Relaxed structures from a DFT study of a Ge vacancy near the interface of HfO2 on Ge(001)

They can include metastable forms and reference structures, such as a clean host or a free molecule. Learned potentials proposed many of the starting structures, and made any amorphous part.

A periodic cell (Ge87H4Hf37O86, charge +2), relaxed in r2SCAN:
214
Lattice="11.3521 0 0 0 11.3521 0 -0.0988 -0.4446 27.7928" pbc="T T T"
Ge 0.366 2.462 0.498
Ge 8.183 5.527 0.529
Ge 5.897 7.943 0.511
Ge 11.131 8.774 0.467
Ge 2.668 0.098 0.609
Ge 5.146 3.235 0.643
Ge 3.323 4.997 0.653
Ge 8.826 11.266 0.701
Ge 9.863 7.019 1.684
Ge 7.115 9.778 1.724
Ge 4.24 1.388 1.939
Ge 4.233 6.889 1.946
Ge 1.492 4.094 1.958
Ge 6.965 4.089 2.035
Ge 1.332 9.925 1.981
Ge 10.124 1.383 2.083
Ge 11.331 5.612 3.165
Ge 5.707 11.225 3.196
Ge 2.813 8.42 3.259
Ge 8.525 8.408 3.251
Ge 8.535 2.748 3.354
Ge 2.82 2.684 3.458
Ge 5.681 5.599 3.461
Ge 0.048 11.267 3.54
Ge 7.12 1.257 4.696
Ge 9.957 4.223 4.711
Ge 1.405 6.977 4.666
Ge 4.287 9.839 4.673
Ge 4.261 4.136 4.808
Ge 7.135 7.04 4.776
Ge 9.917 9.784 4.768
Ge 1.465 1.327 4.924
Ge 5.726 2.7 6.142
Ge 2.831 5.595 6.141
Ge 0.023 8.373 6.138
Ge 0.014 2.82 6.202
Ge 8.559 5.615 6.172
Ge 5.684 8.441 6.156
Ge 2.929 11.227 6.202
Ge 8.527 11.232 6.155
Ge 7.132 4.153 7.544
Ge 1.483 9.768 7.54
Ge 4.335 1.316 7.608
Ge 9.929 1.34 7.555
Ge 1.471 4.218 7.624
Ge 4.26 6.995 7.562
Ge 10.002 6.983 7.615
Ge 7.111 9.862 7.582
Ge 0.096 -0.101 8.905
Ge 5.74 -0.101 9.032
Ge 2.889 2.755 8.996
Ge 8.578 2.793 8.995
Ge 5.701 5.579 8.96
Ge 2.853 8.395 9.041
Ge 8.541 8.392 8.991
Ge 0.08 5.639 9.095
Ge 9.927 9.947 10.285
Ge 1.498 1.268 10.356
Ge 7.162 1.36 10.372
Ge 4.27 4.209 10.418
Ge 10.005 4.184 10.438
Ge 7.181 6.911 10.389
Ge 4.31 9.818 10.402
Ge 1.419 7.131 10.596
Ge 2.84 -0.172 11.817
Ge 8.652 -0.009 11.84
Ge 0.075 2.646 11.764
Ge 5.724 2.765 11.808
Ge 5.706 8.315 11.754
Ge 8.876 5.857 11.855
Ge 2.834 5.611 11.957
Ge 7.413 4.148 12.884
Ge 7.173 9.842 13.016
Ge 1.34 9.659 13.094
Ge 4.271 1.316 13.16
Ge 1.402 4.062 13.255
Ge 4.306 6.98 13.347
Ge 10.086 1.288 13.358
Ge 6.17 5.683 14.235
Ge 5.66 -0.205 14.409
Ge 8.987 3.176 14.487
Ge 2.68 2.455 14.649
Ge 8.421 8.499 14.63
Ge 3.182 8.822 14.591
Ge 10.907 4.664 14.691
O 7.036 7.254 14.668
Ge 0.322 -0.043 14.792
Ge 10.236 6.897 15.249
O 4.455 10.048 15.197
O 1.561 1.195 15.408
H 6.428 0.455 15.578
O 6.283 5.25 15.973
O 0.361 7.518 15.952
H 0.061 4.266 16.088
O 3.374 2.839 16.212
O 8.381 3.058 16.158
O 10.968 10.559 16.184
O 2.758 8.54 16.275
O 7.827 9.001 16.271
O 3.087 5.68 16.417
O 9.001 6.349 16.521
Hf 6.683 7.219 16.803
O 5.095 8.118 17.155
O 4.351 0.603 17.346
Hf 1.829 6.979 17.295
Hf 7.269 4.057 17.461
Hf 4.1 9.883 17.47
O 2.167 10.71 17.476
O 8.188 0.5 17.593
O 5.607 2.999 17.587
Hf 2.382 1.363 17.674
Hf 3.837 4.379 17.676
Hf 6.23 1.077 18.019
O 0.173 5.908 18.018
O 0.296 1.097 18.111
Hf 0.33 10.106 18.128
O 2.032 3.37 18.157
O 10.084 8.657 18.153
Hf 8.227 9.847 18.182
O 6.138 10.333 18.182
O 5.685 5.621 18.318
Hf 9.729 6.735 18.395
O 7.669 7.73 18.576
Hf 9.751 1.514 18.669
O 8.202 5.277 18.781
O 1.595 8.431 18.802
O 2.671 5.72 18.923
O 7.925 2.695 18.989
O 10.378 3.5 18.985
O 9.853 10.824 19.137
Hf 0.788 4.391 19.299
O 3.937 9.863 19.503
O 2.79 1.222 19.749
O 5.683 0.968 19.898
O 4.155 3.812 19.909
Hf 6.602 6.455 19.87
O 0.883 10.593 20.029
O 7.684 10.163 20.167
O 10.031 6.099 20.309
Hf 8.938 4.075 20.443
O 5.883 8.178 20.495
Hf 5.689 10.262 20.602
O 10.105 1.422 20.75
Hf 2.377 9.194 20.675
O 1.198 3.021 20.805
Hf 4.333 2.102 20.89
Hf 3.269 5.492 20.874
Hf 1.122 0.988 21.131
O 1.104 5.546 21.052
O 7.66 5.436 21.223
Hf 9.406 10.55 21.195
O 3.268 7.422 21.287
O 5.229 5.812 21.486
O 10.318 3.948 21.931
O 9.45 8.619 21.905
O 7.942 3.087 22.041
Hf 10.891 6.812 21.991
O 0.832 8.356 22.012
O 4.154 9.611 21.999
O 2.018 10.774 22.145
O 5.364 0.397 22.303
O 10.928 -0.284 22.443
O 2.991 1.712 22.359
Hf 5.074 7.805 22.394
O 8.294 0.315 22.458
O 5.186 3.141 22.58
Hf 0.882 3.994 22.625
O 2.913 4.468 22.579
Hf 6.638 4.535 22.741
O 6.691 9.295 22.714
Hf 9.557 1.996 22.809
O 0.367 1.996 23.183
O 9.416 6.44 23.343
O 6.689 6.767 23.32
Hf 3.622 -0.106 23.373
Hf 0.639 9.746 23.503
O 0.552 5.82 23.56
Hf 8.288 8.21 23.634
Hf 6.717 -0.161 23.83
Hf 3.704 3.296 24.003
O 4.544 7.51 24.325
O 2.503 9.759 24.304
O 9.532 3.43 24.446
O 10.351 8.946 24.461
O 7.288 4.685 24.636
O 9.633 0.988 24.68
O 1.655 3.691 24.654
O 4.993 10.497 24.706
O 4.752 4.748 24.828
O 8.024 9.943 24.843
O 2.965 1.423 24.853
O 7.018 1.584 24.868
Hf 9.244 5.418 25.076
O 0.406 -0.275 25.175
Hf 0.962 1.674 25.172
Hf 6.024 6.331 25.272
Hf 1.337 5.717 25.5
O 8.036 7.077 25.455
Hf 3.626 8.815 25.649
Hf 9.796 10.532 25.601
Hf 8.556 2.284 25.84
O 2.138 7.487 25.775
O 10.884 5.743 26.188
O 11.001 2.357 26.659
O 5.223 7.804 26.671
O 8.58 4.131 26.91
O 2.503 4.861 26.906
O 8.617 0.481 27.018
H 5.52 2.391 27.027
H 0.397 7.991 26.966
O 3.33 9.974 27.248
O 1.539 0.918 27.562
O 6.708 6.051 27.604
O 9.912 9.685 27.592

A periodic cell (Ge87H4Hf37O86, charge +2), relaxed in r2SCAN:
214
Lattice="11.3521 0 0 0 11.3521 0 -0.0988 -0.4446 27.7928" pbc="T T T"
Ge 0.354 2.46 0.497
Ge 8.173 5.522 0.53
Ge 5.892 7.94 0.513
Ge 11.121 8.764 0.456
Ge 2.656 0.098 0.606
Ge 5.127 3.226 0.626
Ge 3.313 4.991 0.65
Ge 8.82 11.258 0.695
Ge 9.853 7.018 1.677
Ge 7.105 9.777 1.719
Ge 4.226 1.385 1.933
Ge 4.221 6.882 1.934
Ge 1.48 4.091 1.953
Ge 6.949 4.074 2.015
Ge 1.318 9.912 1.962
Ge 10.116 1.371 2.076
Ge 11.314 5.603 3.158
Ge 2.802 8.416 3.244
Ge 8.511 8.403 3.247
Ge 5.69 11.219 3.185
Ge 8.514 2.731 3.334
Ge 2.803 2.675 3.45
Ge 5.665 5.581 3.441
Ge 0.041 11.252 3.527
Ge 7.106 1.244 4.684
Ge 9.936 4.205 4.684
Ge 1.395 6.969 4.651
Ge 4.268 9.832 4.657
Ge 4.251 4.123 4.793
Ge 7.108 7.031 4.751
Ge 9.905 9.782 4.764
Ge 1.452 1.307 4.907
Ge 5.702 2.676 6.133
Ge 2.82 5.573 6.12
Ge 8.533 5.6 6.131
Ge 0.019 8.368 6.128
Ge 5.664 8.437 6.135
Ge -0.017 2.79 6.172
Ge 2.917 11.22 6.192
Ge 8.496 11.226 6.154
Ge 7.11 4.146 7.518
Ge 4.22 7.008 7.543
Ge 1.465 9.788 7.532
Ge 4.322 1.299 7.615
Ge 9.937 1.307 7.553
Ge 1.451 4.173 7.572
Ge 9.959 6.964 7.564
Ge 7.088 9.835 7.569
Ge 5.638 5.542 8.924
Ge 8.594 8.458 8.948
Ge 0.024 11.183 8.935
Ge 5.716 -0.137 9.04
Ge 2.846 2.724 8.993
Ge 8.518 2.752 8.976
Ge 0.104 5.646 8.994
Ge 2.809 8.386 9.031
Ge 10.169 4.076 10.337
Ge 7.106 7.037 10.266
Ge 1.478 1.198 10.352
Ge 7.184 1.286 10.398
Ge 4.194 4.225 10.417
Ge 10.174 9.635 10.426
Ge 4.263 9.8 10.42
Ge 1.224 7.222 10.531
Ge 8.411 5.326 11.371
Ge 8.764 -0.112 11.796
Ge 0.104 2.567 11.819
Ge 5.616 2.678 11.768
Ge 5.684 8.335 11.796
Ge 2.725 5.701 11.923
Ge 2.771 11.11 11.861
Ge 7.265 4.005 12.996
Ge 7.174 9.89 13.009
Ge 4.186 1.282 13.17
Ge 1.401 4.088 13.249
Ge 1.289 9.597 13.23
Ge 10.105 1.203 13.405
Ge 4.251 7.009 13.351
Ge 6.125 5.722 14.236
Ge 5.662 -0.157 14.419
Ge 9.012 3.132 14.467
Ge 10.869 4.707 14.626
Ge 8.401 8.543 14.634
Ge 3.204 8.892 14.641
Ge 2.68 2.504 14.686
O 7.044 7.258 14.655
Ge 0.426 -0.046 14.87
Ge 10.237 6.947 15.243
O 4.53 10.06 15.255
O 1.545 1.315 15.516
H 6.456 0.537 15.551
O 0.378 7.526 15.944
H -0.007 4.35 16.045
O 6.28 5.259 15.958
O 8.384 3.082 16.128
O 3.455 2.888 16.206
O 2.802 8.552 16.32
O 7.827 9.017 16.276
O 10.968 10.631 16.258
O 3.112 5.704 16.421
O 9.019 6.377 16.513
Hf 6.701 7.224 16.81
O 5.128 8.128 17.193
Hf 1.85 6.991 17.305
O 4.378 0.629 17.374
Hf 7.294 4.069 17.459
Hf 4.134 9.901 17.501
O 2.192 10.729 17.481
O 8.217 0.513 17.608
O 5.638 3.015 17.605
Hf 2.415 1.382 17.691
Hf 3.871 4.402 17.676
Hf 6.262 1.097 18.045
O 0.194 5.913 18.013
O 2.064 3.388 18.148
O 0.343 1.115 18.198
O 10.106 8.668 18.154
Hf 8.251 9.861 18.192
Hf 0.355 10.119 18.152
O 6.163 10.354 18.189
O 5.724 5.632 18.308
Hf 9.754 6.746 18.394
O 7.693 7.741 18.578
Hf 9.783 1.519 18.689
O 8.23 5.289 18.773
O 1.616 8.439 18.817
O 2.695 5.735 18.926
O 7.949 2.709 18.98
O 10.4 3.513 18.986
O 9.874 10.828 19.162
Hf 0.813 4.399 19.296
O 3.96 9.885 19.529
O 2.82 1.233 19.773
O 5.715 0.984 19.923
O 4.177 3.823 19.916
Hf 6.624 6.473 19.872
O 0.911 10.595 20.05
O 7.699 10.168 20.171
O 10.052 6.114 20.307
Hf 8.962 4.091 20.441
O 5.898 8.191 20.5
Hf 5.711 10.277 20.629
Hf 2.397 9.204 20.693
O 10.109 1.441 20.762
O 1.216 3.033 20.804
Hf 4.355 2.115 20.908
Hf 3.286 5.5 20.88
Hf 1.142 1.001 21.128
O 1.122 5.555 21.05
O 7.685 5.457 21.218
Hf 9.413 10.555 21.212
O 3.285 7.429 21.296
O 5.25 5.821 21.482
O 10.333 3.966 21.935
O 9.46 8.624 21.911
O 7.955 3.102 22.03
Hf 10.905 6.821 21.996
O 0.847 8.364 22.021
O 4.165 9.62 22.019
O 2.031 10.791 22.161
O 5.372 0.411 22.319
O 10.937 -0.277 22.448
O 3.007 1.731 22.375
Hf 5.086 7.813 22.399
O 8.297 0.328 22.465
O 5.202 3.161 22.598
Hf 0.899 4.003 22.624
O 2.93 4.484 22.588
Hf 6.658 4.55 22.733
O 6.702 9.311 22.712
Hf 9.566 2.008 22.812
O 0.374 2.006 23.183
O 9.428 6.447 23.348
O 6.699 6.778 23.322
Hf 3.63 -0.092 23.392
Hf 0.649 9.756 23.509
O 0.568 5.829 23.557
Hf 8.297 8.215 23.639
Hf 6.726 -0.151 23.845
Hf 3.712 3.309 24.018
O 4.551 7.516 24.326
O 2.511 9.768 24.314
O 9.531 3.437 24.445
O 10.36 8.952 24.463
O 7.285 4.694 24.632
O 9.64 0.994 24.68
O 1.659 3.697 24.653
O 5.003 10.506 24.717
O 8.032 9.946 24.847
O 2.971 1.434 24.867
O 7.024 1.592 24.879
O 4.742 4.759 24.865
Hf 9.244 5.424 25.08
O 0.412 -0.267 25.178
Hf 0.965 1.683 25.175
Hf 6.025 6.335 25.277
Hf 1.34 5.721 25.5
O 8.042 7.083 25.459
Hf 9.803 10.537 25.603
Hf 3.63 8.816 25.655
Hf 8.568 2.288 25.846
O 2.144 7.489 25.782
O 10.886 5.745 26.184
O 10.99 2.36 26.657
O 5.226 7.81 26.673
O 8.583 4.138 26.907
O 2.484 4.851 26.907
O 8.619 0.48 27.016
H 5.492 2.378 27.009
H 0.379 7.979 26.952
O 3.329 9.975 27.25
O 1.528 0.92 27.558
O 6.704 6.052 27.6
O 9.904 9.678 27.584

A periodic cell (Ge87H4Hf37O86, charge +1, net moment 1 μB), relaxed in r2SCAN:
214
Lattice="11.3521 0 0 0 11.3521 0 -0.0988 -0.4446 27.7928" pbc="T T T"
Ge 0.357 2.462 0.497
Ge 8.175 5.525 0.527
Ge 5.894 7.938 0.512
Ge 11.127 8.766 0.468
Ge 2.659 0.104 0.602
Ge 5.137 3.235 0.632
Ge 3.319 4.996 0.651
Ge 8.826 11.258 0.701
Ge 9.854 7.016 1.681
Ge 7.112 9.773 1.721
Ge 4.235 1.388 1.929
Ge 4.227 6.886 1.943
Ge 1.486 4.094 1.954
Ge 6.958 4.083 2.026
Ge 1.328 9.922 1.97
Ge 10.121 1.375 2.082
Ge 11.321 5.607 3.164
Ge 5.7 11.223 3.188
Ge 8.525 2.74 3.348
Ge 2.81 8.423 3.256
Ge 8.519 8.401 3.253
Ge 2.815 2.679 3.451
Ge 5.672 5.589 3.457
Ge 0.048 11.257 3.537
Ge 7.113 1.248 4.693
Ge 9.947 4.215 4.702
Ge 1.397 6.975 4.66
Ge 4.284 9.837 4.668
Ge 4.253 4.129 4.806
Ge 7.123 7.033 4.769
Ge 9.912 9.779 4.768
Ge 1.463 1.319 4.914
Ge 5.719 2.693 6.143
Ge 2.824 5.588 6.136
Ge 0.016 8.365 6.141
Ge -0.001 2.797 6.189
Ge 8.545 5.604 6.163
Ge 5.681 8.442 6.153
Ge 2.928 11.226 6.199
Ge 8.516 11.228 6.157
Ge 7.125 4.141 7.549
Ge 1.476 9.782 7.533
Ge 4.334 1.31 7.617
Ge 9.928 1.324 7.559
Ge 1.449 4.203 7.599
Ge 4.252 6.995 7.555
Ge 9.974 6.972 7.606
Ge 7.119 9.84 7.587
Ge 0.044 11.205 8.918
Ge 5.743 -0.116 9.035
Ge 2.872 2.756 8.991
Ge 8.58 2.781 8.999
Ge 5.699 5.587 8.961
Ge 2.823 8.375 9.025
Ge 8.559 8.413 9.003
Ge 0.061 5.608 9.059
Ge 1.464 1.26 10.329
Ge 7.193 1.322 10.384
Ge 4.243 4.229 10.414
Ge 9.978 4.194 10.449
Ge 7.201 6.907 10.382
Ge 10.127 9.725 10.404
Ge 4.295 9.797 10.389
Ge 1.279 7.19 10.54
Ge 5.711 8.309 11.743
Ge 2.849 -0.146 11.784
Ge 8.73 -0.088 11.803
Ge 0.059 2.642 11.76
Ge 5.722 2.762 11.795
Ge 2.751 5.676 11.926
Ge 8.875 5.872 11.895
Ge 7.395 4.162 12.879
Ge 7.184 9.848 12.999
Ge 4.269 1.325 13.161
Ge 1.388 4.077 13.241
Ge 1.419 9.786 13.214
Ge 4.287 6.989 13.321
Ge 10.069 1.279 13.359
Ge 6.143 5.684 14.232
Ge 5.678 -0.192 14.403
Ge 8.963 3.173 14.469
Ge 8.411 8.488 14.62
Ge 3.231 8.828 14.611
Ge 2.685 2.489 14.651
Ge 10.895 4.647 14.694
O 7.014 7.254 14.677
Ge 0.308 0.022 14.835
Ge 10.232 6.886 15.247
O 4.51 10.045 15.229
O 1.551 1.265 15.462
H 6.447 0.484 15.566
O 6.264 5.253 15.981
O 0.352 7.523 15.961
H 0.046 4.231 16.089
O 3.409 2.867 16.206
O 8.373 3.059 16.154
O 10.953 10.61 16.224
O 2.775 8.547 16.291
O 7.831 8.996 16.273
O 3.089 5.694 16.419
O 8.993 6.343 16.528
Hf 6.682 7.222 16.805
O 5.101 8.119 17.189
Hf 1.83 6.989 17.294
O 4.359 0.617 17.354
Hf 7.278 4.066 17.453
Hf 4.11 9.892 17.476
O 2.174 10.721 17.477
O 8.197 0.505 17.598
O 5.619 3.007 17.6
Hf 2.394 1.377 17.663
Hf 3.851 4.395 17.671
Hf 6.242 1.086 18.021
O 0.178 5.911 18.023
Hf 0.337 10.116 18.133
O 0.315 1.111 18.151
O 2.047 3.377 18.154
O 10.091 8.662 18.161
Hf 8.235 9.85 18.177
O 6.145 10.342 18.186
O 5.687 5.627 18.328
Hf 9.733 6.739 18.394
O 7.677 7.734 18.581
Hf 9.759 1.519 18.674
O 8.205 5.279 18.785
O 1.602 8.437 18.807
O 2.676 5.727 18.924
O 7.936 2.7 18.992
O 10.385 3.507 18.988
O 9.858 10.829 19.143
Hf 0.798 4.394 19.294
O 3.943 9.875 19.511
O 2.798 1.227 19.756
O 5.695 0.976 19.902
O 4.16 3.817 19.913
Hf 6.609 6.462 19.871
O 0.888 10.592 20.036
O 7.69 10.164 20.166
O 10.031 6.106 20.31
Hf 8.941 4.079 20.442
O 5.887 8.184 20.496
Hf 5.697 10.268 20.604
Hf 2.384 9.199 20.676
O 10.107 1.428 20.754
O 1.203 3.027 20.804
Hf 4.338 2.106 20.889
Hf 3.274 5.497 20.874
O 1.108 5.549 21.049
Hf 1.129 0.994 21.122
O 7.664 5.441 21.225
Hf 9.409 10.552 21.196
O 3.272 7.427 21.289
O 5.233 5.817 21.489
O 10.321 3.952 21.933
O 9.452 8.62 21.905
O 7.945 3.091 22.041
Hf 10.895 6.814 21.991
O 0.836 8.359 22.011
O 4.159 9.617 22.003
O 2.022 10.782 22.146
O 5.369 0.403 22.305
O 10.929 -0.284 22.444
O 2.997 1.72 22.363
Hf 5.078 7.81 22.395
O 8.295 0.318 22.457
O 5.19 3.145 22.583
Hf 0.886 3.995 22.624
O 2.916 4.474 22.579
Hf 6.639 4.54 22.741
O 6.696 9.301 22.713
Hf 9.56 1.999 22.811
O 0.369 1.998 23.183
O 9.421 6.441 23.345
O 6.693 6.774 23.321
Hf 3.625 -0.101 23.375
Hf 0.643 9.749 23.502
O 0.559 5.822 23.556
Hf 8.292 8.211 23.635
Hf 6.722 -0.157 23.833
Hf 3.705 3.299 24.003
O 4.547 7.513 24.323
O 2.508 9.761 24.299
O 9.531 3.431 24.444
O 10.355 8.946 24.459
O 7.286 4.69 24.634
O 9.64 0.987 24.678
O 1.656 3.69 24.652
O 4.998 10.503 24.706
O 4.75 4.754 24.828
O 8.028 9.944 24.842
O 2.969 1.426 24.855
O 7.028 1.585 24.869
Hf 9.242 5.417 25.079
O 0.41 -0.275 25.174
Hf 0.964 1.674 25.179
Hf 6.024 6.334 25.276
Hf 1.339 5.716 25.498
O 8.039 7.081 25.454
Hf 9.8 10.531 25.603
Hf 3.625 8.815 25.651
Hf 8.568 2.281 25.847
O 2.139 7.488 25.768
O 10.885 5.739 26.182
O 10.987 2.355 26.654
O 5.219 7.807 26.67
O 8.581 4.132 26.903
O 2.5 4.862 26.9
O 8.62 0.476 27.014
H 5.506 2.4 27.011
H 0.386 7.979 26.965
O 3.319 9.983 27.234
O 1.532 0.927 27.545
O 6.7 6.046 27.589
O 9.911 9.68 27.582

A periodic cell (Ge87H4Hf37O86, charge -1, net moment 1 μB), relaxed in r2SCAN:
214
Lattice="11.3521 0 0 0 11.3521 0 -0.0988 -0.4446 27.7928" pbc="T T T"
Ge 11.105 8.794 0.449
Ge 0.357 2.477 0.489
Ge 8.159 5.53 0.514
Ge 5.872 7.949 0.494
Ge 2.669 0.094 0.582
Ge 5.128 3.246 0.646
Ge 3.312 5.01 0.695
Ge 8.787 11.298 0.696
Ge 9.845 7.026 1.656
Ge 7.095 9.778 1.714
Ge 4.228 1.382 1.923
Ge 1.478 4.086 1.973
Ge 6.953 4.096 2.032
Ge 4.233 6.899 1.962
Ge 1.325 9.928 1.957
Ge 10.111 1.395 2.071
Ge 11.308 5.618 3.156
Ge 8.515 8.405 3.238
Ge 5.683 11.22 3.189
Ge 2.8 8.429 3.263
Ge 8.52 2.753 3.357
Ge 2.806 2.66 3.457
Ge 5.673 5.597 3.474
Ge 0.035 11.265 3.524
Ge 7.1 1.246 4.684
Ge 9.939 4.239 4.707
Ge 1.385 6.976 4.66
Ge 4.274 9.838 4.684
Ge 4.24 4.122 4.801
Ge 7.135 7.044 4.774
Ge 9.901 9.783 4.76
Ge 1.438 1.319 4.926
Ge 5.711 2.692 6.136
Ge 2.807 5.574 6.125
Ge 0.001 8.365 6.138
Ge 8.491 11.222 6.145
Ge -0.019 2.82 6.192
Ge 8.549 5.623 6.186
Ge 5.696 8.446 6.157
Ge 2.893 11.212 6.209
Ge 9.893 1.338 7.529
Ge 7.117 4.143 7.549
Ge 4.259 6.978 7.519
Ge 4.315 1.303 7.599
Ge 1.419 4.224 7.624
Ge 9.976 6.996 7.644
Ge 1.44 9.77 7.558
Ge 7.134 9.822 7.619
Ge -0.023 -0.111 8.877
Ge 5.715 -0.123 9.014
Ge 2.862 2.75 8.965
Ge 8.544 2.774 8.998
Ge 5.688 5.574 8.951
Ge 2.853 8.335 8.971
Ge 0.054 5.632 9.107
Ge 8.586 8.44 9.067
Ge 1.442 1.244 10.274
Ge 7.112 1.336 10.395
Ge 4.238 4.193 10.412
Ge 7.176 6.904 10.387
Ge 4.27 9.776 10.355
Ge 9.96 4.169 10.459
Ge 10.127 9.824 10.485
Ge 1.387 7.163 10.569
Ge 2.551 10.917 11.692
Ge 8.654 -0.02 11.765
Ge 0.051 2.594 11.755
Ge 5.575 2.656 11.796
Ge 5.658 8.291 11.753
Ge 2.819 5.626 11.874
Ge 8.766 5.772 11.921
Ge 0.603 9.048 12.165
Ge 7.281 4.057 12.912
Ge 7.129 9.874 12.971
Ge 4.012 1.141 13.084
Ge 1.399 4.069 13.198
Ge 10.124 1.175 13.367
Ge 4.174 7.051 13.361
Ge 6.058 5.678 14.22
Ge 5.577 -0.19 14.368
Ge 8.988 3.118 14.427
Ge 10.879 4.673 14.614
Ge 8.372 8.474 14.566
Ge 2.928 9.1 14.603
Ge 2.642 2.48 14.677
O 7.002 7.221 14.666
Ge 0.472 -0.136 15.037
Ge 10.229 6.906 15.225
O 4.469 10.061 15.284
H 6.329 0.607 15.477
O 1.492 1.387 15.649
H 0.034 4.255 16.013
O 6.267 5.226 15.978
O 0.305 7.574 16.031
O 8.456 3.037 16.15
O 3.515 2.865 16.168
O 2.77 8.523 16.299
O 7.834 8.968 16.253
O 3.117 5.66 16.404
O 8.995 6.317 16.511
O 10.854 10.946 16.517
Hf 6.693 7.191 16.785
O 5.101 8.063 17.217
Hf 1.861 6.956 17.273
O 4.365 0.589 17.388
Hf 7.336 4.044 17.413
Hf 4.116 9.829 17.449
O 2.154 10.695 17.471
O 8.188 0.468 17.571
O 5.682 2.979 17.589
Hf 3.911 4.369 17.639
Hf 2.465 1.347 17.654
Hf 6.262 1.059 18.008
O 0.219 5.855 17.997
O 2.12 3.333 18.148
Hf 8.248 9.819 18.142
O 10.098 8.62 18.184
Hf 0.348 10.017 18.183
O 6.147 10.302 18.172
O 5.728 5.591 18.332
Hf 9.774 6.683 18.367
O 0.505 1.081 18.639
Hf 9.777 1.485 18.612
O 7.704 7.694 18.559
O 8.26 5.23 18.774
O 1.66 8.35 18.814
O 10.443 3.475 18.929
O 2.722 5.677 18.914
O 7.998 2.656 18.957
O 9.852 10.815 19.127
Hf 0.855 4.363 19.276
O 3.939 9.835 19.504
O 2.905 1.152 19.794
O 5.758 0.95 19.897
O 4.214 3.766 19.918
Hf 6.664 6.43 19.856
O 7.688 10.114 20.133
O 0.789 10.339 20.1
O 10.1 6.08 20.293
Hf 9.011 4.01 20.424
O 5.904 8.15 20.476
Hf 5.694 10.234 20.564
O 10.001 1.471 20.684
Hf 2.416 9.122 20.702
Hf 1.109 0.935 20.789
O 1.225 2.974 20.797
Hf 4.425 2.08 20.936
Hf 3.334 5.441 20.866
O 1.167 5.502 21.037
O 7.746 5.413 21.198
Hf 9.38 10.525 21.169
O 3.305 7.369 21.307
O 5.298 5.788 21.47
O 10.383 3.921 21.928
O 9.48 8.623 21.905
O 7.995 3.064 22.024
Hf 10.956 6.76 21.995
O 4.157 9.578 22.001
O 0.866 8.333 22.087
O 2.015 10.838 22.057
O 5.372 0.368 22.269
O 10.883 -0.155 22.401
O 8.261 0.278 22.428
O 3.106 1.771 22.437
Hf 5.12 7.778 22.382
O 5.279 3.163 22.587
Hf 0.957 3.923 22.632
O 2.978 4.449 22.582
Hf 6.727 4.534 22.718
O 6.713 9.262 22.704
Hf 9.621 1.945 22.795
Hf 3.607 -0.093 23.331
O 0.342 2.052 23.347
O 9.466 6.43 23.348
O 6.727 6.742 23.321
Hf 0.602 9.848 23.446
O 0.593 5.747 23.543
Hf 8.321 8.197 23.641
Hf 6.719 -0.188 23.814
Hf 3.779 3.263 24.019
O 4.563 7.5 24.302
O 2.447 9.819 24.281
O 9.467 3.403 24.428
O 10.338 9.008 24.429
O 7.282 4.655 24.649
O 9.446 0.957 24.651
O 1.774 3.691 24.687
O 4.974 10.449 24.655
O 3.056 1.407 24.899
O 6.846 1.578 24.859
O 4.747 4.75 24.904
O 7.985 9.906 24.867
O 0.341 -0.203 25.146
Hf 9.264 5.386 25.08
Hf 1.065 1.696 25.249
Hf 6.023 6.316 25.28
O 8.067 7.049 25.45
Hf 1.379 5.711 25.492
Hf 3.627 8.84 25.588
Hf 9.757 10.563 25.602
O 2.15 7.497 25.705
Hf 8.407 2.299 25.777
O 10.91 5.729 26.155
O 11.04 2.396 26.64
O 5.2 7.813 26.649
O 8.57 4.123 26.9
H 0.338 8.014 26.927
O 8.559 0.52 27.01
H 5.497 2.422 27.021
O 2.471 4.928 26.967
O 3.313 9.977 27.196
O 1.544 0.931 27.535
O 6.679 6.049 27.57
O 9.885 9.722 27.579
